* isolated slab with 6 metal-atom layers built from bulk P42/nmc ZrO₂ in the (110) orientation, top and bottom surfaces each with 2 HCl added per 26 Å², Miller indices of the 3.6 × 3.6 × 5.2 Å cell: PBEsol on r²SCAN+rVV10 geometries (remark: not checked against measurements) E_rel of the parent crystal (reference: bulk monoclinic P21/c) 78.7 meV per cation
* slab model of the orthorhombic Pca21 Hf₀.₅Zr₀.₅O₂ (011) surface (free-standing, 7 cation layers), polarization along the c axis, alternating Hf/Zr layers, bare surfaces: PBEsol on r²SCAN+rVV10 geometries (remark: not checked against measurements) E_rel of the parent crystal (reference: bulk monoclinic P21/c) 55.2 meV per cation